Task: estimate the HSE result for BaMgAuAg in No. 160 (remark: without LO-TO splitting).
Answer: highest zone-center phonon 233 cm⁻¹

Q: What does r²SCAN give for MgRh5 in R32 (at 6 GPa) (remark: without LO-TO splitting)?
A: The highest zone-center phonon is 342 cm⁻¹.

Q: What does HSE03 give for Ir2ZnAl in No. 123 (remark: without LO-TO splitting)?
A: The highest zone-center phonon is 370 cm⁻¹.

Q: What does HSE give for ScPdNi4 in No. 216 (remark: without LO-TO splitting)?
A: The highest zone-center phonon is 362 cm⁻¹.